Relaxed structures from a DFT study of these cases:
- C on Ga's site with added H near the interface of Al2O3 on GaN(0001)
- C on Ga's site near the interface of Al2O3 on GaN(0001)

They can include metastable forms and reference structures, such as a clean host or a free molecule. Learned potentials proposed many of the starting structures, and made any amorphous part.

A periodic cell (Al52CGa74H5N75O79, charge +1, net moment 1 μB), relaxed in r2SCAN:
286
Lattice="11.4785 0 0 -0.4415 11.47 0 -0.3313 -0.3754 23.6772" pbc="T T T"
N 7.864 5.501 0.038
N 0.795 10.097 0.037
N 8.742 2.462 0.11
N 2.529 4.009 0.085
N 10.956 4.79 0.128
N 6.965 8.558 0.147
N 6.542 0.179 0.231
N 0.339 1.695 0.188
N 4.753 6.268 0.164
N 1.688 7.066 0.247
N 3.91 9.372 0.187
N 10.048 7.836 0.286
N 9.155 10.893 0.283
Ga 5.163 1.491 0.674
Ga 2.161 2.198 0.702
Ga 7.358 3.742 0.673
Ga 2.55 10.635 0.738
Ga 8.302 0.739 0.849
Ga 10.475 3.013 0.767
Ga 4.317 4.474 0.75
Ga 1.227 5.247 0.798
Ga 9.577 6.008 0.799
Ga 6.559 6.755 0.768
Ga 3.488 7.579 0.807
Ga 0.346 8.363 0.823
Ga 5.674 9.834 0.822
Ga 10.966 11.346 0.79
Ga 8.685 9.088 0.878
N 5.189 1.452 2.667
N 2.115 2.209 2.673
N 10.503 2.979 2.721
N 7.398 3.736 2.677
N 4.311 4.497 2.715
N 1.23 5.266 2.739
N 9.613 6.018 2.749
N 6.534 6.793 2.731
N 3.445 7.57 2.746
N 2.548 10.633 2.702
N 10.954 11.387 2.734
N 8.289 0.701 2.779
N 0.358 8.338 2.76
N 8.723 9.099 2.802
N 5.654 9.864 2.762
Ga 3.436 0.947 3.338
Ga 5.644 3.224 3.335
Ga 6.509 0.194 3.364
Ga 0.357 1.708 3.352
Ga 8.729 2.494 3.369
Ga 2.553 3.983 3.355
Ga 10.944 4.755 3.379
Ga 7.841 5.504 3.357
Ga 4.766 6.279 3.351
Ga 1.682 7.047 3.369
Ga 10.056 7.808 3.366
Ga 6.958 8.574 3.399
Ga 3.874 9.365 3.359
Ga 0.801 10.126 3.376
Ga 9.18 10.892 3.386
N 6.518 0.19 5.32
N 3.426 0.949 5.304
N 0.352 1.706 5.315
N 8.742 2.478 5.332
N 5.646 3.233 5.303
N 2.543 3.991 5.319
N 10.943 4.753 5.34
N 7.849 5.521 5.316
N 4.761 6.295 5.309
N 1.675 7.041 5.316
N 10.057 7.809 5.319
N 6.967 8.591 5.35
N 3.87 9.364 5.316
N 0.792 10.123 5.319
N 9.186 10.888 5.342
Ga 5.187 1.457 5.95
Ga 4.315 4.508 5.927
Ga 6.529 6.796 5.946
Ga 3.436 7.574 5.932
Ga 0.351 8.328 5.902
Ga -0.082 -0.073 5.963
Ga 8.289 0.69 5.953
Ga 2.107 2.213 5.974
Ga 10.511 2.967 5.979
Ga 7.409 3.744 5.958
Ga 1.227 5.266 5.969
Ga 9.612 6.027 5.95
Ga 8.749 9.096 5.952
Ga 5.636 9.876 5.95
Ga 2.551 10.64 5.954
N 0.356 8.324 7.834
N -0.064 -0.088 7.927
N 8.293 0.676 7.913
N 5.172 1.46 7.905
N 2.097 2.22 7.945
N 7.42 3.751 7.919
N 4.307 4.524 7.878
N 9.615 6.03 7.917
N 6.533 6.812 7.899
N 3.421 7.585 7.891
N 8.776 9.091 7.921
N 5.635 9.884 7.907
N 2.538 10.639 7.914
N 10.522 2.951 7.952
N 1.211 5.277 7.952
Ga 6.51 0.209 8.546
Ga 8.738 2.456 8.547
Ga 5.631 3.248 8.506
Ga 4.753 6.313 8.493
Ga 1.655 7.086 8.503
Ga 10.118 7.799 8.499
Ga 6.979 8.611 8.488
Ga 3.865 9.37 8.527
Ga 0.789 10.065 8.524
Ga 9.205 10.896 8.538
Ga 3.415 0.941 8.583
Ga 0.358 1.667 8.629
Ga 2.561 4.005 8.551
Ga 10.908 4.748 8.573
Ga 7.85 5.545 8.56
N 5.624 3.281 10.437
N 4.714 6.37 10.425
N 7.051 8.65 10.43
N 6.485 0.251 10.498
N 3.351 0.908 10.546
N 8.741 2.443 10.497
N 2.549 4.068 10.521
N 7.863 5.595 10.534
N 1.434 7.285 10.53
N 10.433 7.865 10.518
N 3.862 9.387 10.475
N 0.73 9.713 10.509
N 9.244 10.882 10.496
N 0.359 1.572 10.636
N 10.87 4.734 10.553
C 0.371 8.304 10.785
Ga 8.879 9.079 10.924
Ga 7.405 3.747 11.048
Ga 1.157 5.34 11.034
Ga 4.356 4.585 11.078
Ga 6.491 6.88 11.082
Ga 3.393 7.645 11.114
Ga 5.657 9.92 11.056
Ga 8.282 0.654 11.16
Ga 5.131 1.523 11.163
Ga 2.108 2.251 11.215
Ga 10.489 2.897 11.152
Ga 2.505 10.554 11.21
Ga 9.628 6.052 11.3
Ga -0.485 11.168 11.298
H 8.338 0.442 12.693
O 6.573 7.395 12.845
O 4.809 1.936 12.936
O 7.325 3.38 12.864
O 4.784 4.787 12.912
O 1.09 5.082 12.852
O 3.833 7.493 12.897
O 8.96 9.041 12.877
O 5.342 9.985 12.869
O 1.841 2.502 13.054
O 10.394 3.022 13.075
O 9.073 6.201 13.121
O -0.211 10.686 13.095
O 2.557 10.854 13.073
H 8.605 9.9 13.167
O 0.216 7.836 13.585
Al 5.611 3.315 13.739
Al 8.103 7.633 13.744
Al 0.499 3.623 13.813
Al 5.264 8.378 13.814
Al 8.728 2.923 13.882
Al 4.023 6.051 13.938
Al 4.172 10.903 13.921
Al 0.866 6.363 14.055
Al 10.804 9.197 14.223
Al 1.605 -0.227 14.306
Al 2.839 2.459 14.548
O 8.647 1.335 14.711
O 2.467 6.121 14.829
O -0.296 5.177 14.858
Al 9.36 5.752 14.938
O 6.96 8.654 14.862
O 5.533 0.467 15.007
O 4.139 3.625 14.998
O 5.085 6.886 15.047
O 4.225 9.43 14.961
O 0.378 0.873 15.094
O 9.52 7.643 15.137
O 9.44 10.244 15.14
O 3.033 0.789 15.198
O 6.654 2.978 15.22
O 8.96 4.037 15.173
Al 10.131 0.517 15.345
O 0.755 9.814 15.341
O 1.369 3.179 15.386
Al 7.024 1.178 15.584
O 7.506 5.958 15.622
Al 7.983 9.634 15.969
Al 6.484 7.332 16.141
Al 7.458 4.231 16.286
Al 4.499 0.845 16.498
O 7.295 11.113 16.549
Al 0.613 1.969 16.626
Al 2.415 6.475 16.56
Al 4.355 3.972 16.737
Al -0.175 5.028 16.659
Al 4.044 9.159 16.654
O 10.317 1.391 16.849
O 0.744 6.436 16.943
O 2.557 8.217 16.851
Al 0.994 9.165 16.943
O 9.714 5.821 16.951
Al 9.588 7.602 17.064
O 7.937 8.283 17.123
O 6.149 1.432 17.198
O 3.819 2.373 17.274
O 5.298 8.055 17.348
O 5.933 4.539 17.371
O 10.764 8.9 17.423
O 3.955 10.756 17.448
O -0.062 3.508 17.516
O 3.25 5.21 17.452
O 8.507 3.809 17.763
Al 9.581 2.455 18.025
Al 7.159 0.374 18.077
O 1.505 1.37 18.084
O 1.565 9.87 18.515
Al 9.056 5.342 18.701
O 8.494 1.2 18.769
Al 3.313 2.33 18.969
O 9.692 7.217 18.993
Al 5.065 7.683 19.072
Al 10.271 9.31 19.123
Al 1.529 -0.002 19.221
Al 5.895 4.647 19.208
O 5.902 10.793 19.232
O 2.125 3.667 19.344
O 8.677 10.125 19.342
O -0.63 11.02 19.32
Al 0.306 3.462 19.404
O 10.714 4.959 19.43
Al 2.934 5.311 19.39
O 4.654 6.018 19.442
O 3.742 8.818 19.432
Al 4.083 10.659 19.357
O 10.57 2.187 19.518
O 1.685 6.641 19.474
O 3.392 0.618 19.598
Al 9.858 0.501 19.685
O 4.805 3.281 19.665
O 7.54 5.204 19.707
Al 1.944 8.443 19.672
Al -0.19 6.661 19.808
O 6.499 8.095 19.933
Al 7.109 9.689 19.859
O 0.111 8.494 20.072
O 1.578 -0.262 21.147
O 6.729 2.087 21.343
O 0.536 3.63 21.317
O 3.048 5.129 21.306
O 3.977 10.631 21.321
O 9.318 0.629 21.416
O 5.809 4.772 21.53
O 10.778 6.314 21.548
O 2.033 8.663 21.483
O 3.409 2.293 21.555
Al 5.24 2.943 21.561
O 8.965 3.858 21.581
O 7.238 9.762 21.63
Al 3.168 0.467 21.682
Al 7.606 5.133 21.654
O 8.021 6.923 21.724
O 4.828 7.649 21.743
O 10.026 9.267 21.734
Al 0.473 9.607 21.771
Al 8.345 2.134 21.896
Al 2.235 3.643 21.877
Al 10.607 4.52 21.928
Al 6.631 8.072 21.885
Al 4.481 5.9 21.977
Al 3.666 9.013 22.01
Al 9.63 7.527 22.136
Al 8.76 10.479 22.143
H -0.013 1.301 22.844
H 6.245 -0.223 22.887
H 1.353 6.715 22.903
N 3.097 0.519 23.653
N 5.264 2.871 23.652

A periodic cell (Al52CGa74H5N75O79, charge +1, net moment 1 μB), relaxed in r2SCAN:
286
Lattice="11.4785 0 0 -0.4415 11.47 0 -0.3313 -0.3754 23.6772" pbc="T T T"
N 7.854 5.494 0.039
N 0.79 10.088 0.033
N 8.738 2.456 0.112
N 2.524 4.008 0.082
N 10.948 4.785 0.124
N 6.955 8.553 0.148
N 6.535 0.175 0.229
N 0.333 1.692 0.187
N 4.742 6.262 0.163
N 3.899 9.364 0.183
N 1.68 7.063 0.252
N 10.037 7.831 0.301
N 9.146 10.888 0.285
Ga 5.155 1.485 0.673
Ga 2.155 2.197 0.699
Ga 7.353 3.737 0.675
Ga 2.542 10.63 0.736
Ga 10.471 3.01 0.769
Ga 4.309 4.471 0.754
Ga 1.218 5.244 0.796
Ga 9.569 6 0.801
Ga 6.55 6.75 0.768
Ga 3.479 7.574 0.812
Ga 0.337 8.36 0.828
Ga 5.664 9.831 0.817
Ga 10.96 11.342 0.786
Ga 8.295 0.734 0.85
Ga 8.675 9.085 0.883
N 5.185 1.457 2.665
N 2.111 2.217 2.672
N 10.5 2.985 2.723
N 7.394 3.741 2.678
N 4.307 4.503 2.717
N 1.226 5.273 2.74
N 6.529 6.799 2.731
N 2.545 10.639 2.701
N 10.951 11.393 2.73
N 8.285 0.707 2.779
N 9.609 6.022 2.751
N 3.441 7.576 2.75
N 0.354 8.344 2.765
N 8.718 9.105 2.805
N 5.649 9.87 2.757
Ga 3.432 0.954 3.337
Ga 5.639 3.23 3.335
Ga 6.506 0.199 3.364
Ga 0.353 1.714 3.353
Ga 8.726 2.499 3.369
Ga 2.548 3.99 3.357
Ga 10.941 4.762 3.382
Ga 7.838 5.512 3.359
Ga 4.764 6.286 3.355
Ga 1.678 7.053 3.373
Ga 10.052 7.813 3.368
Ga 6.953 8.582 3.4
Ga 3.871 9.373 3.359
Ga 0.797 10.134 3.376
Ga 9.178 10.899 3.386
N 6.518 0.205 5.319
N 3.425 0.966 5.302
N 0.351 1.722 5.317
N 8.742 2.495 5.331
N 5.644 3.249 5.302
N 2.542 4.009 5.323
N 10.944 4.771 5.344
N 7.85 5.54 5.317
N 4.763 6.311 5.313
N 1.676 7.057 5.321
N 10.057 7.825 5.318
N 6.968 8.608 5.347
N 3.873 9.381 5.316
N 0.791 10.141 5.319
N 9.187 10.904 5.338
Ga 5.187 1.472 5.948
Ga 4.315 4.525 5.93
Ga 3.439 7.593 5.932
Ga 0.349 8.346 5.902
Ga -0.085 -0.057 5.968
Ga 8.291 0.704 5.953
Ga 2.107 2.231 5.974
Ga 10.511 2.986 5.978
Ga 7.408 3.763 5.953
Ga 1.225 5.284 5.975
Ga 9.613 6.047 5.956
Ga 6.532 6.818 5.951
Ga 8.75 9.114 5.954
Ga 5.641 9.892 5.954
Ga 2.552 10.657 5.952
N 0.359 8.351 7.831
N -0.066 -0.063 7.932
N 8.3 0.699 7.911
N 5.174 1.483 7.902
N 2.1 2.25 7.949
N 7.418 3.78 7.909
N 4.308 4.552 7.884
N 9.618 6.06 7.923
N 6.541 6.847 7.903
N 3.43 7.615 7.892
N 8.785 9.118 7.914
N 5.648 9.907 7.909
N 2.543 10.665 7.911
N 10.525 2.983 7.953
N 1.212 5.306 7.968
Ga 6.517 0.234 8.544
Ga 8.735 2.484 8.534
Ga 5.636 3.271 8.5
Ga 4.765 6.344 8.492
Ga 1.664 7.125 8.493
Ga 10.12 7.836 8.52
Ga 7.003 8.645 8.511
Ga 3.877 9.403 8.527
Ga 0.793 10.092 8.522
Ga 3.417 0.967 8.579
Ga 0.358 1.694 8.623
Ga 2.564 4.033 8.555
Ga 10.902 4.778 8.577
Ga 7.852 5.572 8.558
Ga 9.203 10.912 8.559
N 5.625 3.304 10.43
N 4.733 6.404 10.425
N 7.081 8.697 10.45
N 6.493 0.286 10.491
N 3.345 0.942 10.543
N 8.736 2.494 10.472
N 2.543 4.12 10.547
N 7.866 5.624 10.525
N 1.456 7.327 10.534
N 10.456 7.896 10.504
N 3.878 9.433 10.473
N 0.74 9.747 10.502
N 9.239 10.923 10.509
N 0.361 1.614 10.63
N 10.874 4.769 10.588
C 0.373 8.337 10.781
Ga 1.141 5.417 10.964
Ga 10.474 2.917 11.14
Ga 7.405 3.783 11.053
Ga 4.38 4.618 11.054
Ga 6.518 6.928 11.078
Ga 3.425 7.694 11.11
Ga 8.9 9.139 11.087
Ga 5.684 9.955 11.057
Ga 8.286 0.705 11.164
Ga 5.136 1.542 11.154
Ga 2.103 2.278 11.21
Ga 2.507 10.585 11.21
Ga 9.617 6.099 11.314
Ga -0.488 11.209 11.282
H 8.326 0.635 12.695
O 6.63 7.422 12.844
O 4.791 1.928 12.924
O 7.288 3.386 12.864
O 4.752 4.776 12.913
O 1.191 5.08 12.903
O 3.933 7.566 12.873
O 9.171 8.948 12.899
O 5.386 10.033 12.871
H 2.112 4.789 12.986
O 1.828 2.566 13.068
O 10.343 2.964 13.062
O 9.023 6.117 13.116
O -0.168 10.729 13.06
O 2.575 10.876 13.073
Al 5.589 3.287 13.749
Al 8.207 7.703 13.683
O 0.231 7.796 13.654
Al 5.366 8.437 13.819
Al 8.665 2.87 13.887
Al 0.388 3.509 13.88
Al 4.148 6.135 13.886
Al 4.186 10.9 13.909
Al 10.708 9.215 14.021
Al 1.603 -0.227 14.307
Al 0.835 6.408 14.391
Al 2.816 2.451 14.575
O 8.627 1.293 14.738
O 2.601 6.075 14.732
O -0.377 5.033 14.75
Al 9.269 5.684 14.909
O 7 8.653 14.861
O 5.494 0.476 15.018
O 4.142 3.564 15.017
O 4.264 9.435 14.96
O 0.361 0.925 15.052
O 5.151 6.913 15.053
O 9.472 7.521 15.145
O 2.991 0.799 15.226
O 6.643 2.938 15.219
O 8.919 3.972 15.195
O 9.504 10.219 15.206
Al 10.133 0.495 15.343
O 0.779 9.842 15.323
O 1.352 3.197 15.419
Al 7.004 1.14 15.596
O 7.502 5.889 15.764
Al 8.012 9.639 15.95
Al 6.541 7.341 16.154
Al 7.427 4.166 16.333
O 0.8 6.41 16.39
Al 4.472 0.834 16.512
Al 2.539 6.468 16.463
O 7.265 11.083 16.55
Al 0.61 1.947 16.65
Al -0.154 4.951 16.56
Al 4.068 9.152 16.648
O 10.32 1.392 16.847
Al 4.339 3.925 16.751
O 2.577 8.191 16.835
Al 1.009 9.172 16.894
O 9.811 5.777 16.993
Al 9.589 7.555 17.014
O 7.966 8.292 17.123
O 6.133 1.411 17.213
O 3.794 2.347 17.313
O 5.904 4.459 17.408
O 3.22 5.183 17.432
O 5.315 8.044 17.352
O 10.82 8.787 17.422
O -0.025 3.517 17.539
O 3.946 10.739 17.454
O 8.508 3.781 17.788
Al 9.558 2.414 18.041
Al 7.139 0.34 18.08
O 1.485 1.338 18.093
O 1.563 9.844 18.496
Al 9.063 5.315 18.708
O 8.485 1.154 18.769
Al 3.327 2.314 19.019
O 9.673 7.191 19.01
Al 5.058 7.661 19.069
Al 10.263 9.26 19.092
Al 1.517 -0.036 19.215
Al 5.882 4.623 19.232
O 5.891 10.757 19.238
O 1.614 6.619 19.347
O 8.676 10.087 19.341
O -0.64 10.977 19.289
Al 0.297 3.438 19.418
O 2.123 3.65 19.358
Al 2.902 5.305 19.37
O 4.626 5.995 19.423
O 3.726 8.786 19.424
Al 4.071 10.63 19.36
O 10.563 2.153 19.515
O 10.695 4.928 19.493
O 3.383 0.592 19.608
Al 1.92 8.422 19.644
Al 9.854 0.456 19.683
O 4.807 3.252 19.696
O 7.532 5.186 19.711
Al -0.234 6.648 19.841
O 6.489 8.064 19.937
Al 7.106 9.655 19.854
O 0.095 8.477 20.083
O 1.564 -0.295 21.138
O 0.526 3.599 21.327
O 3.01 5.149 21.293
O 3.958 10.604 21.32
O 9.314 0.608 21.413
O 6.724 2.067 21.354
O 3.39 2.28 21.549
O 5.792 4.765 21.525
O 2.022 8.614 21.465
Al 5.237 2.925 21.577
O 8.953 3.842 21.585
O 10.776 6.311 21.578
O 7.232 9.743 21.625
Al 3.152 0.446 21.676
Al 7.596 5.121 21.655
O 8.013 6.909 21.73
O 4.818 7.632 21.741
O 10.016 9.251 21.75
Al 0.459 9.576 21.764
Al 8.343 2.116 21.899
Al 2.225 3.639 21.873
Al 10.596 4.507 21.918
Al 6.621 8.057 21.888
Al 4.461 5.89 21.977
Al 3.648 8.987 22.005
Al 8.749 10.462 22.146
Al 9.616 7.519 22.155
H -0.019 1.302 22.843
H 6.24 -0.224 22.884
H 1.346 6.716 22.909
N 3.088 0.513 23.649
N 5.255 2.866 23.652

A periodic cell (Al52CGa74H5N75O79), relaxed in r2SCAN:
286
Lattice="11.4785 0 0 -0.4415 11.47 0 -0.3313 -0.3754 23.6772" pbc="T T T"
N 7.866 5.503 0.03
N 0.796 10.097 0.034
N 8.745 2.463 0.099
N 2.524 4.01 0.089
N 10.957 4.792 0.13
N 6.968 8.561 0.142
N 6.541 0.183 0.221
N 0.339 1.696 0.188
N 4.751 6.269 0.157
N 1.687 7.067 0.246
N 3.909 9.373 0.186
N 10.052 7.837 0.282
N 9.158 10.896 0.276
Ga 5.162 1.492 0.676
Ga 2.16 2.199 0.71
Ga 7.359 3.743 0.669
Ga 2.547 10.634 0.744
Ga 8.301 0.741 0.84
Ga 10.476 3.013 0.768
Ga 4.314 4.476 0.75
Ga 1.226 5.252 0.807
Ga 9.577 6.011 0.799
Ga 6.557 6.756 0.76
Ga 3.486 7.579 0.81
Ga 0.347 8.366 0.825
Ga 5.674 9.838 0.816
Ga 10.97 11.346 0.792
Ga 8.688 9.089 0.874
N 5.183 1.453 2.664
N 2.112 2.211 2.677
N 10.503 2.979 2.719
N 7.395 3.736 2.668
N 4.306 4.497 2.711
N 1.227 5.274 2.746
N 9.609 6.02 2.744
N 6.526 6.792 2.716
N 3.435 7.572 2.748
N 5.645 9.87 2.749
N 2.537 10.633 2.707
N 10.957 11.386 2.733
N 8.285 0.706 2.765
N 0.353 8.34 2.758
N 8.719 9.102 2.793
Ga 3.431 0.946 3.346
Ga 5.64 3.225 3.334
Ga 6.508 0.197 3.361
Ga 0.354 1.707 3.361
Ga 8.726 2.495 3.368
Ga 2.548 3.986 3.362
Ga 10.94 4.757 3.385
Ga 7.836 5.506 3.352
Ga 4.76 6.281 3.352
Ga 1.669 7.057 3.392
Ga 10.054 7.81 3.369
Ga 6.947 8.575 3.382
Ga 3.868 9.368 3.361
Ga 0.793 10.119 3.399
Ga 9.179 10.9 3.379
N 6.517 0.195 5.309
N 3.42 0.945 5.309
N 0.349 1.702 5.32
N 8.741 2.483 5.324
N 5.641 3.232 5.296
N 2.536 3.993 5.321
N 10.94 4.757 5.337
N 7.84 5.523 5.3
N 4.748 6.297 5.304
N 1.65 7.059 5.341
N 10.041 7.813 5.308
N 6.942 8.591 5.315
N 3.86 9.37 5.311
N 0.777 10.105 5.345
N 9.185 10.904 5.319
Ga 4.311 4.508 5.928
Ga 6.523 6.802 5.939
Ga 3.426 7.582 5.936
Ga 8.722 9.108 5.916
Ga 5.629 9.882 5.945
Ga 11.39 -0.078 5.982
Ga 8.288 0.693 5.955
Ga 5.186 1.455 5.953
Ga 2.103 2.213 5.983
Ga 10.51 2.971 5.983
Ga 7.406 3.748 5.954
Ga 1.221 5.272 5.98
Ga 9.601 6.036 5.955
Ga 0.301 8.321 5.981
Ga 2.539 10.635 5.971
N 8.7 9.139 7.825
N -0.061 -0.101 7.945
N 8.296 0.687 7.909
N 5.173 1.457 7.903
N 10.532 2.956 7.948
N 7.415 3.747 7.904
N 4.306 4.52 7.873
N 9.597 6.024 7.894
N 6.53 6.816 7.881
N 3.413 7.596 7.886
N 0.253 8.296 7.939
N 5.617 9.903 7.889
N 2.522 10.632 7.927
N 2.098 2.22 7.95
N 1.218 5.287 7.958
Ga 8.744 2.462 8.54
Ga 5.636 3.246 8.504
Ga 4.755 6.316 8.477
Ga 1.646 7.102 8.511
Ga 6.957 8.63 8.489
Ga 3.87 9.379 8.537
Ga 9.192 10.875 8.539
Ga 6.519 0.212 8.557
Ga 3.419 0.941 8.586
Ga 0.357 1.659 8.637
Ga 2.561 4.009 8.556
Ga 10.904 4.769 8.566
Ga 7.848 5.54 8.56
Ga 0.781 10.038 8.564
Ga 9.907 7.817 8.656
N 5.647 3.275 10.43
N 4.761 6.345 10.401
N 7.006 8.658 10.413
N 6.525 0.259 10.512
N 3.39 0.934 10.548
N 8.77 2.443 10.479
N 2.568 4.071 10.526
N 10.915 4.761 10.538
N 7.877 5.56 10.524
N 1.649 7.282 10.536
N 3.918 9.405 10.479
N 9.271 10.814 10.483
N 0.378 1.558 10.646
N 0.895 9.732 10.56
C 0.626 8.29 10.904
Ga 8.961 8.924 10.874
Ga 7.432 3.74 11.047
Ga 1.201 5.37 11.028
Ga 6.531 6.876 11.028
Ga 10.509 2.914 11.125
Ga 4.384 4.579 11.063
Ga 3.521 7.643 11.103
Ga 5.709 9.92 11.062
Ga 8.347 0.625 11.158
Ga 5.171 1.531 11.17
Ga 2.123 2.258 11.207
Ga 2.588 10.59 11.205
Ga 9.676 6.132 11.266
N 10.965 7.938 11.347
Ga -0.472 11.109 11.286
H 8.425 0.581 12.691
O 6.511 7.326 12.815
O 8.942 8.909 12.793
O 4.817 1.962 12.935
O 7.333 3.373 12.871
O 4.787 4.778 12.898
O 1.058 5.19 12.864
O 3.808 7.46 12.918
O 5.337 9.944 12.871
O 1.845 2.59 13.042
O 10.404 3.035 13.058
O 9.035 6.125 13.102
O -0.214 10.62 13.109
O 2.58 10.881 13.081
Al 8.062 7.627 13.617
Al 5.625 3.329 13.723
Al 0.481 3.667 13.784
Al 5.259 8.33 13.806
Al 8.746 2.904 13.859
Al 10.346 9.193 13.88
Al 4.19 10.842 13.918
Al 4.023 6.005 13.955
O 0.389 8.051 14.023
Al 0.87 6.366 14.158
Al 1.635 -0.219 14.325
Al 2.823 2.525 14.546
H 0.98 8.72 14.545
O 8.638 1.336 14.729
O -0.338 5.202 14.841
O 6.928 8.6 14.836
Al 9.284 5.734 14.902
O 2.471 6.128 14.873
O 5.51 0.437 14.998
O 4.112 3.705 15.002
O 4.22 9.379 14.964
O 0.37 0.845 15.08
O 5.077 6.839 15.066
O 9.491 7.618 15.059
O 9.439 10.223 15.141
O 3.015 0.887 15.212
O 6.611 2.969 15.233
O 8.957 4.002 15.179
Al 10.121 0.494 15.336
O 1.315 3.206 15.375
O 1.186 9.893 15.437
Al 7.001 1.163 15.566
O 7.49 5.908 15.648
Al 7.947 9.614 15.902
Al 6.49 7.304 16.124
Al 7.453 4.195 16.299
Al 4.469 0.842 16.479
O 7.274 11.086 16.518
Al 0.61 1.945 16.609
Al -0.215 4.988 16.637
Al 2.421 6.439 16.616
Al 4.377 3.97 16.746
Al 4.044 9.134 16.657
O 10.323 1.353 16.848
O 9.703 5.833 16.942
O 0.747 6.359 16.938
Al 9.629 7.623 16.987
O 2.582 8.161 16.966
Al 1.08 9.224 17.006
O 7.973 8.284 17.08
O 6.137 1.409 17.186
O 3.829 2.38 17.28
O 5.323 8.049 17.35
O 5.944 4.519 17.401
O 10.837 8.898 17.388
O 3.943 10.743 17.439
O -0.098 3.478 17.514
O 3.27 5.185 17.491
O 8.518 3.8 17.768
Al 9.595 2.441 18.013
Al 7.157 0.351 18.051
O 1.505 1.361 18.076
O 1.616 9.889 18.585
O 8.495 1.178 18.744
Al 9.058 5.356 18.678
Al 3.315 2.333 18.967
O 9.722 7.253 18.972
Al 5.08 7.679 19.07
Al 10.276 9.273 19.096
Al 1.526 0.011 19.243
Al 5.9 4.648 19.228
O 5.899 10.782 19.222
O 8.684 10.108 19.329
Al 4.072 10.655 19.346
O -0.626 10.997 19.307
Al 0.293 3.458 19.403
O 2.114 3.655 19.351
O 10.71 4.964 19.415
Al 2.944 5.294 19.404
O 10.569 2.168 19.52
O 4.661 6.02 19.463
O 1.695 6.628 19.483
O 3.766 8.809 19.46
O 3.395 0.629 19.606
Al 9.856 0.476 19.666
O 4.794 3.289 19.679
O 7.552 5.215 19.704
Al 1.966 8.428 19.69
Al -0.181 6.661 19.798
O 6.513 8.088 19.933
Al 7.113 9.686 19.85
O 0.127 8.491 20.072
O 1.57 -0.248 21.159
O 6.731 2.093 21.337
O 0.53 3.631 21.318
O 3.051 5.12 21.312
O 3.973 10.638 21.324
O 9.315 0.621 21.4
O 5.819 4.774 21.523
O 10.781 6.311 21.54
O 2.039 8.663 21.494
O 3.406 2.293 21.569
Al 5.239 2.943 21.567
O 8.97 3.858 21.577
O 7.242 9.764 21.622
Al 3.167 0.47 21.689
Al 7.615 5.136 21.651
O 8.03 6.926 21.722
O 4.837 7.651 21.749
O 10.031 9.266 21.731
Al 0.474 9.608 21.766
Al 8.35 2.131 21.886
Al 2.23 3.639 21.882
Al 10.607 4.523 21.934
Al 6.639 8.074 21.882
Al 4.487 5.902 21.97
Al 3.674 9.016 22.01
Al 9.639 7.528 22.134
Al 8.765 10.477 22.137
H -0.008 1.3 22.843
H 6.241 -0.216 22.877
H 1.352 6.715 22.903
N 5.263 2.873 23.648
N 3.095 0.519 23.659
